orthorhombic K3F2Br in Immm, No. 71 by WC -> volume 25.0 Å3/atom